Calculated properties

Cs5AuO2Se (P4/mmm) | MACE-MPA-0 (machine-learned potential) | modulus of rigidity (Hill average): 8.23 GPa | VRH Young's modulus: 21.26 GPa | elastic constant C11: 31.76 GPa | elastic constant C12: 9.22 GPa | elastic constant C13: 8.09 GPa | elastic constant C33: 39.93 GPa
Pt3Co2 (Cmmm) | PET-OMat-S (machine-learned potential) | B_0: 206 GPa
Rh3Ga (Fm-3m) | PBEsol+DMFT | long-time d-shell moment in the paramagnet (maximum over sites): 0.340 μ_B | largest equal-time local magnetic moment of any d shell: 1.305 μ_B | quasiparticle mass enhancement factor m*/m_b: 1.371
HfSi5N8 (F-43m) | DFT-PBEsol | total (electronic + ionic) dielectric constant: 14.7
full-Heusler Co2FeAl, +0.8% (110) biaxial strain | EAM (force field) | average volume per atom: 12.3 Å³/atom
MgK2SiTeSe3 (Cm), on the lattice of MgTl2SiTeSe3 | DFT-PBEsol (remark: doubtful) | hole effective mass (harmonic mean over directions): 0.740 m₀
Pb3MgS4 (Cmmm) | mBJ | threshold energy for strong absorption (10 per micrometer): 2.428 eV | reflectivity at 589 nm: 31.97 % | refractive index n (λ = 589 nm): 3.592 | optical constant k at λ = 589 nm: 0.181 | refractive index n (λ = 193 nm): 0.992 | optical constant k at λ = 193 nm: 1.783
CH4N2O (P21212), at 2 GPa | DFT (LDA) | hole effective mass (harmonic mean over directions): 2.739 m₀
TaFeTe2 (P3m1), spins 120° spiral | DFT (LDA) (remark: doubtful: it includes the strain energy of another functional's geometry) | energy difference E − E(ferromagnetic start): -4.533 meV per Fe atom
Ge4Sb2S7 (R-3m), uniaxially strained by -2% along [1-100] | r²SCAN+rVV10 (remark: doubtful) | average electron effective mass: 0.22 m₀
BaPb2Te3 (P-3m1), -0.5% (0001) biaxial strain | AM05 | average volume per atom: 36.5 Å³/atom
Pt3Ni4Si (P4/mmm), at 9 GPa | PET-OMat-S (machine-learned potential) | average volume per atom: 12.2 Å³/atom